First-principles data

DFT (r2SCAN) gives the (02-21) facet of TiTa<sub>3</sub>Re<sub>4</sub> in R-3m a work function of 4.05 eV.
DFT (r2SCAN) gives Nb2WRe5N12 in Amm2 a volume of 11.1 Å³/atom.
hybrid DFT (HSE06) gives GaRh<sub>3</sub>O<sub>6</sub> in R3 a theoretical bandgap of 2.96 eV.
DFT (r2SCAN) gives the (102) facet of Ba<sub>3</sub>Sn<sub>2</sub>RuO<sub>9</sub> in P4/mmm a surface energy σ of 1.19 J/m².
r2SCAN+rVV10 predicts that Cs<sub>2</sub>Mo<sub>3</sub>Re<sub>3</sub>Sb<sub>3</sub>Se<sub>3</sub> in P-6 has a magnetization M of 0.00 μ_B/atom.
DFT (r2SCAN) predicts that Cu3In in Pm-3m has a theoretical bandgap of 0.00 eV.
DFT (r2SCAN) predicts that La<sub>4</sub>Gd<sub>12</sub>Al<sub>16</sub>O<sub>47</sub> in Pm has a formation energy per atom of -3.54 eV/atom.
DFT (r2SCAN) predicts that the (201) facet of Ni<sub>2</sub>GaSi<sub>3</sub> in P-4m2 (spin-paired calculation) has a surface energy σ of 1.46 J/m².
rev-vdW-DF2 gives W<sub>2</sub>Te<sub>3</sub> in C2/m a theoretical density of 9.98 g/cm3, a formation energy with respect to competing phases of 92 meV per atom and a total DOS at the Fermi energy of 0.31 per eV per atom.
DFT (r2SCAN) gives Y<sub>5</sub>Ge<sub>4</sub>Te in Pmmn a magnetization M of 0.00 μ_B/atom.
DFT (r2SCAN) gives Hf<sub>6</sub>IrGa<sub>2</sub> in Cmcm a compression modulus of 126 GPa.
DFT (r2SCAN) predicts that Ta<sub>2</sub>V<sub>3</sub>S<sub>8</sub> in C2/m (remark: the magnetic order is undecided) has a magnetization M of 0.23 μ_B/atom.